{"formula": "Sb at the Σ19 (116)[1-10] symmetric tilt grain boundary in bcc Mo", "case": "one solute atom per 0.61 nm²", "xc": "r²SCAN", "remark": "only its sign was checked against measurements", "Rice-Wang change in the work of separation per solute atom (negative if embrittling) (solute at its most stable site on either fracture surface) [eV]": -2.22, "change in the work of separation per area (solute at its most stable site on either fracture surface) [J/m²]": -0.58}